Q: What does r2SCAN+SOC give for marcasite-type RuAs2 (space group Pnnm, no. 58)?
A: The valence spin splitting is 0.00 meV, the valence spin splitting coefficient α is 0.00 eV Å, the conduction spin splitting is 0.00 meV and the conduction spin splitting coefficient α is 0.00 eV Å.